Au$_{2}$In$_{6}$Sn (space group No. 164), P-3m1 ordering, 17% unlike pairs; r2SCAN; density: 8.577 g/cm³; mean distance to the nearest neighbour: 2.884 Å; lattice constant a: 4.700 Å; lattice constant c: 24.32 Å